Calculated properties

* CaZrTi2O7 [P-1, triclinic]: PBEsol-1/2 electronic gap at the PBEsol-1/2 level 4.54 eV
* BaThN2 [R-3m, rhombohedral]: PBEsol-1/2 electronic gap at the PBEsol-1/2 level 1.85 eV
* CrVO4-type InPO4 [Cmcm, orthorhombic]: PBEsol-1/2 electronic gap at the PBEsol-1/2 level 5.05 eV; vs measured: band gap = 3.8 eV